- baddeleyite-type HfO2, Tc replacing Hf, net magnetization 1 μB (q = -4), 0 μB (q = -5): HISS (remark: one charge is never the lowest (negative U)) mass-weighted lattice relaxation ΔQ between the -4 and -5 charge states 2.31 amu^½ Å, maximum atomic displacement between charge states -4 and -5 0.13 angstrom
- diamond-cubic Ge (Fd-3m), Ru on Ge's site, net spin 0 μB at charge 0 and 1 μB at charge -1: r2SCAN (remark: one charge would lose its carrier to a band; depends on the cell's size) mass-weighted lattice relaxation ΔQ between the 0 and -1 charge states 0.54 amu^½ Å, maximum atomic displacement between charge states 0 and -1 0.01 angstrom
- InGaZnO4 (P2/m), Tc replacing Ga, ordered cations, spin moment of 2 μB in the +2 charge state and 3 μB in the +1 charge state: r2SCAN mass-weighted lattice relaxation ΔQ between the +2 and +1 charge states 2.96 amu^½ Å, maximum atomic displacement between charge states +2 and +1 0.18 angstrom
- A-La2O3, Zn replacing La, net magnetization 1 μB (q = -2), 0 μB (q = -3): DD-r2SCAN (remark: one charge is never the lowest (negative U)) mass-weighted lattice relaxation ΔQ between the -2 and -3 charge states 5.03 amu^½ Å, maximum atomic displacement between charge states -2 and -3 0.48 angstrom
- β-Si3N4 (P63/m), Rh on Si's site, net spin 3 μB at charge -2 and 2 μB at charge -3, in a metastable form at charge -3: r2SCAN (remark: one charge is never the lowest (negative U)) mass-weighted lattice relaxation ΔQ between the -2 and -3 charge states 6.34 amu^½ Å, maximum atomic displacement between charge states -2 and -3 0.73 angstrom
- 4H-SiC (P63mc), H interstitial complexed with P replacing Si, at the h site of Si, total magnetic moment 1 μ_B for q = +1 and 0 μ_B for q = 0, metastable configuration for q = 0: HISS (remark: one charge is never the lowest (negative U)) mass-weighted lattice relaxation ΔQ between the +1 and 0 charge states 1.15 amu^½ Å, maximum atomic displacement between charge states +1 and 0 0.18 angstrom
- zinc-blende InP (F-43m), Si on P's site, net spin 1 μB at charge 0 and 0 μB at charge -1: HSE06 mass-weighted lattice relaxation ΔQ between the 0 and -1 charge states 1.97 amu^½ Å, maximum atomic displacement between charge states 0 and -1 0.09 angstrom
- GaAs, Ga vacancy, net magnetization 1 μB (q = -2), 0 μB (q = -3): HSE06 mass-weighted lattice relaxation ΔQ between the -2 and -3 charge states 3.25 amu^½ Å, maximum atomic displacement between charge states -2 and -3 0.22 angstrom
- near-interfacial H_i defect in an a-HfO2/a-SiO2 stack, 0.4 Å from interface 2 in a-SiO2, bonded to 1 O for q = +1 and to 1 Si for q = -1: HSE06 (remark: one site in one model; a metastable level; the H stays a proton, with its electrons on the stack's own atoms; not converged with the cell's size; its depth differs with its charge; this method missed its lab check; includes rebonding) 1D configuration coordinate offset ΔQ, charge states 0/-1 15.0 amu^½ Å
- diamond cubic Si (Fd-3m), Se on Si's site next to interstitial H, net spin 0 μB at charge +1 and 1 μB at charge 0: HSE06 (remark: depends on the cell's size) mass-weighted lattice relaxation ΔQ between the +1 and 0 charge states 0.63 amu^½ Å, maximum atomic displacement between charge states +1 and 0 0.04 angstrom
- alpha-quartz SiO2, B replacing Si, N↑ − N↓ equivalent to 2 μB at q = +1 and 1 μB at q = 0, higher-lying local minimum at q = 0: DD-r2SCAN (remark: the same atoms are lower as another defect) mass-weighted lattice relaxation ΔQ between the +1 and 0 charge states 4.10 amu^½ Å, maximum atomic displacement between charge states +1 and 0 0.51 angstrom
- near-interfacial O_i defect in an a-Al2O3/a-InGaZnO4 stack, depth of 1.5 Å in amorphous InGaZnO4 from interface 1, 1 O neighbor(s) in charge state +2, 1 Al and 1 Ga neighbor(s) in charge state -2: HSE06 (remark: one site in one model; a metastable level; the glass itself may hold the carrier; includes a wider rearrangement of the stack; not converged with the cell's size; its depth differs with its charge; this method missed its lab check; includes rebonding) 1D configuration coordinate offset ΔQ, charge states 0/-1 29.7 amu^½ Å
- GaN, Pd replacing Ga, net magnetization 2 μB (q = -1), 1 μB (q = -2): r2SCAN (remark: one charge would lose its carrier to a band) mass-weighted lattice relaxation ΔQ between the -1 and -2 charge states 4.46 amu^½ Å, maximum atomic displacement between charge states -1 and -2 0.39 angstrom
- zinc-blende SiGe (F-43m), vacancy of Si next to interstitial F, an ordered alloy, net spin 1 μB at charge 0 and 2 μB at charge -1: r2SCAN (remark: the same atoms are lower as another defect; the spin is unsure) mass-weighted lattice relaxation ΔQ between the 0 and -1 charge states 2.10 amu^½ Å, maximum atomic displacement between charge states 0 and -1 0.11 angstrom
- monoclinic Ga2O3, N interstitial, N↑ − N↓ equivalent to 1 μB at q = 0 and 0 μB at q = -1, higher-lying local minimum at q = 0: HISS mass-weighted lattice relaxation ΔQ between the 0 and -1 charge states 2.86 amu^½ Å, maximum atomic displacement between charge states 0 and -1 0.21 angstrom
- alpha-Al2O3 (R-3c), interstitial Au, net spin 1 μB at charge 0 and 0 μB at charge -1: HSE06 (remark: one charge is never the lowest (negative U)) mass-weighted lattice relaxation ΔQ between the 0 and -1 charge states 5.38 amu^½ Å, maximum atomic displacement between charge states 0 and -1 0.60 angstrom
- MgO, P replacing O, net magnetization 2 μB (q = +1), 1 μB (q = 0): r2SCAN mass-weighted lattice relaxation ΔQ between the +1 and 0 charge states 1.43 amu^½ Å, maximum atomic displacement between charge states +1 and 0 0.12 angstrom
- V_N near the Si3N4/Si(111) interface, at a depth of 5.1 Å in amorphous Si3N4 from interface 2, 3-fold coordinated by Si: HSE06 (remark: one site in one model; a metastable level; not converged with the cell's size; this method missed its lab check; includes rebonding) 1D configuration coordinate offset ΔQ, charge states 0/-1 5.7 amu^½ Å
- m-ZrO2, Li replacing Zr, net magnetization 0 μB (q = -1), 1 μB (q = -2): HISS (remark: one charge is never the lowest (negative U)) mass-weighted lattice relaxation ΔQ between the -1 and -2 charge states 6.14 amu^½ Å, maximum atomic displacement between charge states -1 and -2 0.85 angstrom
- an O vacancy near the interface of Al2O3 on Si(001), 2.8 Å into the amorphous Al2O3 from interface 1, the upper (001) face of Si against Al2O3, at a site bonded to 3 Al: HSE06 (remark: one site in one model; a nearby site is lower; a lower state of another sort isn't counted; a lower structure may be missing; this method missed its lab check; includes rebonding) 1D configuration coordinate offset ΔQ, charge states +2/0 12.5 amu^½ Å